Calculated properties

* tetragonal Nb5Pd4Au in #123, (110) facet, 7.9 Å film: PET-OMAD-S (machine-learned potential) specific surface energy 2.22 J/m2
* tetragonal Pb3Sn2SeTe4 in #139, (100) facet, 6.7 Å film: HISS (remark: doubtful: it includes the strain energy of another functional's geometry) specific surface energy 0.48 J/m2
* tetragonal LiLuS2 in #141, (001) facet, 8.1 Å film: N12 (remark: doubtful: it includes the strain energy of another functional's geometry) specific surface energy 0.52 J/m2
* PbO in P212121, (001) surface, 13.0 Å film: PBEsol specific surface energy 0.28 J/m2
* Au3CuIn in P21/c, (001) surface, 16.6 Å film: HISS (remark: doubtful: it includes the strain energy of another functional's geometry) specific surface energy 1.02 J/m2
* Zr2Sn in I4/mcm, (101) surface, 10.9 Å film: r2SCAN specific surface energy 1.55 J/m2
* tetragonal Sc4TiIr5 in #123, (101) facet, 12.2 Å film: PBEsol specific surface energy 2.57 J/m2
* hexagonal Mg2CoSn in #194, (0001) facet, 8.6 Å film: HSE06 (remark: doubtful: it includes the strain energy of another functional's geometry) specific surface energy 0.88 J/m2